Calculated properties

Crystal, Symmetry, System, Theory, Result
Cd3S2Se, P-3m1, -, PBEsol+SOC, total density of states (TDOS) at E_F 0.094 states/eV per atom
PtNi3Al4, P4/mmm, +0.8% biaxial strain in the (001) plane, revPBE, total density of states (TDOS) at E_F 0.422 states/eV per atom
AlWNb, P-6m2, -, rev-vdW-DF2, total density of states (TDOS) at E_F 0.671 states/eV per atom; average electron speed at the Fermi level 4.463 10⁵ m/s
Sn4Ge3C, P-43m, -, SCAN, total density of states (TDOS) at E_F 0.093 states/eV per atom